DFT results

## baddeleyite-type hafnium(IV) oxide, Sc-F pair (Sc_Hf–F_O), charge +1, spin 1/2, on the O site with 3 Hf at a mean 2.08 Å, about C1 symmetry, nucleus: O with 3 Hf at 2.05 to 2.12 Å, 2.72 Å from the atom with the most spin
r2SCAN on HSE06 geometries results
remark: in a test radical the isotropic part was over 25% off the all-electron value
¹⁷O Fermi contact term: -8.29 MHz
anisotropic ¹⁷O hyperfine coupling constant b (A∥ = a + 2b): -10.5 MHz